Computed values

Task: estimate the r²SCAN+rVV10 result for orthorhombic antipolar Hf0.5Zr0.5O2 (space group No. 61, Pbca) containing germanium on 6.25% of its cation sites (in-plane cell vectors of the polar phase's (001) plane scaled by +2% biaxial strain, own orientation of lowest energy, one special quasi-random Hf15Zr15Ge2O64 cell).
Answer: ECN of O 3.3 and mean bond length at O sites 2.133 Å

Task: estimate the rev-vdW-DF2//r²SCAN+rVV10 result for the etch step (*N)2(*NH)SnF + HF(g) + H2O(g) → (*N)2SnF2···*NH2 + H2O(g) (HF adding across the Sn-N back bond (to *NH), with H2O as the proton's relay; Sn in place of the reacting Si atom) on β-Si3N4(0001) surface with 6.0 NH2 groups and 6.0 NH groups per nm² (1.50 nm² surface cell) (remark: r2SCAN+rVV10 missed its lab check on barriers; a lower path may exist).
Answer: energy barrier from the adsorbed reactants to the transition state 1.02 eV, relative TS energy (separated reactants = 0) -0.26 eV and reverse activation barrier with respect to the adsorbed final state 1.28 eV